DFT results

Formula, Symmetry, System, Functional, Result
ordered Hf0.25Zr0.75O2, "Amm2, #38", +1.5% biaxial strain in the (001) plane, PET-OMAD-S+D3(BJ) (machine-learned potential), volume 11.1 Å³ per atom
BaPbTi2O6, "Amm2, #38", -, PET-OMat-S+D3(BJ) (machine-learned potential), volume 12.9 Å³ per atom
TiTaRuCo, "Pmmm, #47", -, GGA-PBEsol, density 11.35 g/cm³; mean distance to the nearest neighbour 2.630 Å; lattice constant a 3.039 Å; lattice constant b 4.293 Å; lattice constant c 4.362 Å; mean distance from the Co site to its 14 nearest neighbours 2.819 Å
ordered Sn0.5Ge0.5, "R-3m, #166", +2% biaxial strain in the (0001) plane, r²SCAN, lattice constant a 4.420 Å; lattice constant c 21.29 Å; density 5.294 g/cm³; mean distance to the nearest neighbour 2.650 Å; shortest distance from Sn to its first shell of neighbours 2.654 Å; longest distance from Sn to its first shell of neighbours 2.775 Å